Simulation summary

Compound  Space group  Case  Method  Remark  Result  experiment
GeMoSi  Fdd2, #43  -  r2SCAN meta-GGA  -  formation energy -0.15 eV per atom  -
Bi2STe2  -  nanosheet  r2SCAN meta-GGA  doubtful  E_vac − E_CBM 4.97 eV  -
Ti3Pt  Pm-3n  -1.5% uniaxial strain along [111]  MEAM (force field)  -  strain energy 1.106 meV atom⁻¹; σ (uniaxial, tension positive) -1.424 GPa  -
La2FeAlO6  P4/mmm  at 6 GPa  RPBE  doubtful  magnetization M 0.26 μB per atom  -
hexagonal Ge2Sb2Te5  -  -  rVV10  -  calculated energy gap 0.26 eV  optical gap 0.5 eV (hexagonal)
MgO3Si  R32, #155  -  GGA-PBEsol  -  static relative permittivity 10.4  MgO3Si (phase not stated): static permittivity 6 (ceramic, at 1 MHz)
rock-salt NSc  -  -  r2SCAN meta-GGA  -  calculated smallest direct gap 1.294 eV  smallest direct gap 2.1 eV (rock-salt)
MgGeN2  P21/c  -1% biaxial strain in the (010) plane  GGA-PBE  -  conduction-band effective mass 0.24 mₑ  -
GeN4Si2  R3m, #160  at a pressure of 4 GPa  GFN1-xTB (tight binding)  doubtful  m_h* (harmonic average over directions) 3.023 mₑ  -
ordered WS1.75Se0.25  Pm, #6  -2.4% biaxial strain parallel to (001)  GFN1-xTB (tight binding)  -  strain energy 15.22 meV atom⁻¹; mean in-plane normal stress in the tension-positive convention -6.156 GPa  -
AgClSeSr  P4/nmm, #129  -  HSE06@PBE  -  calculated energy gap 1.97 eV  -
I3Rb  I4/mmm, #139  -  PET-MAD-S 1.6 (machine-learned potential)  -  incompressibility 12 GPa  -